First-principles data

r2SCAN meta-GGA gives the (0001) surface of hexagonal Mn3Sn (space group P63/mmc) (ending in Mn3Sn over Mn3Sn) an E_vac − E_F of 4.25 eV. HSE06 hybrid DFT predicts that zinc on the aluminum site next to carbon on the nitrogen site in AlN (aluminum nitride) (remark: C_N–Zn_Al(+4) can rearrange into a lower defect; C_N–Zn_Al(+4) may not be converged) has a magnetic moment (q = +4) of 0 μB. HSE06 hybrid DFT predicts that Mg vacancy in MgZnSe2 (space group Pna21) has an E(2-/-) - E_VBM of 1.21 eV and an E_CBM - E(2-/-) of 1.92 eV. r2SCAN meta-GGA predicts that the (001) surface of Y3BiO3 (space group C2/m) (ending in Y over O) has a surface energy σ of 1.02 J/m². HSE06 hybrid DFT predicts that N migration by the vacancy mechanism in Si (diamond-cubic, on Si's site, paired with a vacancy of Si, charge -1, unpaired electrons: 2) (remark: this method missed its lab check) has a 3D migration barrier of 3.08 eV. r2SCAN+rVV10 predicts that a (001)-oriented surface of GeS (germanium monosulfide) (space group Pmma) (top layer S, then Ge) has a surface energy σ of 0.08 J/m². r2SCAN with HSE06 band edges gives O vacancy in Hf7ZrO16 (space group P-1) (site 2i at 0.24 0.95 0.36) (remark: further charges may be stable) an E(+/2+) - E_VBM of 3.43 eV, an E_CBM - E(+/2+) of 2.15 eV, an E(0/+) - E_VBM of 4.04 eV and an E_CBM - E(0/+) of 1.54 eV. r2SCAN meta-GGA predicts that a (100)-oriented surface of B16 Co5 (space group Pmma) (top layer a half-occupied layer of B, then B) has a Δz of surface B (positive away from the slab center) of -0.11 Å. r2SCAN with HSE06 band edges predicts that F vacancy in AgBiF4 (space group P4/mmm) (in the growth that favours it most) has a midgap formation energy of 1.29 eV. r2SCAN+rVV10 with HSE06 band edges gives promethium on the cadmium site in chalcopyrite CdSiSb2 (remark: further charges may be stable; 4f levels left out) an E(-/+) - E_VBM of 0.77 eV and an E_CBM - E(-/+) of 0.17 eV. r2SCAN+U gives Ca2FeSbO6 (space group P21/c) a volume of 11.7 Å³ per atom. HSE06 hybrid DFT predicts that yttrium on the germanium site next to nitrogen on the oxygen site in α-quartz germania (remark: N_O–Y_Ge can rearrange into a lower defect; shallow levels aren't counted) has a lowest stable q of -2 e. r2SCAN meta-GGA predicts that the neutral oxygen vacancy in Cu1 O21 P6 Ta2 (space group P2_1/c) (Wyckoff position 4e at (0.15, 0.49, 0.4), O-rich limit) has a defect formation energy (no ionic relaxation) of 3.98 eV and a total magnetic moment change ΔM of 0.0 μB. r2SCAN meta-GGA gives a (010)-oriented surface of Pd1 Y1 (space group Cmcm) (top layer Y, then Pd) a surface energy σ of 1.04 J/m². r2SCAN meta-GGA predicts that weberite-type La3TaO7 (space group Cmcm) has an E_hull of 0.0 meV per atom, an atomization energy per atom of 7.25 eV per atom, a ρ of 7.14 g/cc and an E_form (SOC) of -3.646 eV per atom. r2SCAN meta-GGA gives the neutral gold vacancy in Au4 V1 (space group I4/m) (in the gold-rich limit) a defect formation energy (no ionic relaxation) of 1.04 eV and a total magnetic moment change ΔM of 0.1 μB.